Computed values

Within DFT-PBEsol, the (110) face of IrCr (P4/mmm) (16.8 Å film) (remark: doubtful) is found to have a nearest-neighbor distance averaged over all atoms of 2.586 Å, a height difference between the highest and lowest nuclei in the film of 15.01 Å and a shortest interatomic distance d_min of 2.537 Å. The (010) face of Al3Ag3Co2 (Cm) (7.2 Å film) was studied in DFT-PBEsol, where its nearest-neighbor distance averaged over all atoms equals 2.479 Å, its height difference between the highest and lowest nuclei in the film equals 6.212 Å and its shortest interatomic distance d_min equals 2.287 Å. The (11-20) surface of Zn2InSb2 (P-3m1) (8.6 Å film) was studied in DFT-r2SCAN, where its nearest-neighbor distance averaged over all atoms equals 2.738 Å, its height difference between the highest and lowest nuclei in the film equals 7.312 Å and its shortest interatomic distance d_min equals 2.581 Å. The (010) face of Al3Pt2La2Mg (Cm) (10.8 Å film) was studied in DFT-r2SCAN, where its nearest-neighbor distance averaged over all atoms equals 2.676 Å, its height difference between the highest and lowest nuclei in the film equals 8.971 Å and its shortest interatomic distance d_min equals 2.477 Å. Within DFT-r2SCAN, the (010) face of MnTi4Zr (C2/m) (8.9 Å film) is found to have a nearest-neighbor distance averaged over all atoms of 2.484 Å, a height difference between the highest and lowest nuclei in the film of 6.899 Å and a shortest interatomic distance d_min of 2.369 Å. Within DFT-PBEsol, the (110) face of Ni (7.3 Å film) is found to have a nearest-neighbor distance averaged over all atoms of 2.363 Å, a height difference between the highest and lowest nuclei in the film of 5.925 Å and a shortest interatomic distance d_min of 2.350 Å. Within DFT-r2SCAN, the (010) face of SnAg5 (C2/m) (8.8 Å film) is found to have a nearest-neighbor distance averaged over all atoms of 2.814 Å, a height difference between the highest and lowest nuclei in the film of 7.098 Å and a shortest interatomic distance d_min of 2.774 Å. Within DFT-r2SCAN, the (11-20) surface of V2GaC (R-3m) (7.3 Å film) is found to have a nearest-neighbor distance averaged over all atoms of 2.131 Å, a height difference between the highest and lowest nuclei in the film of 6.043 Å and a shortest interatomic distance d_min of 1.912 Å.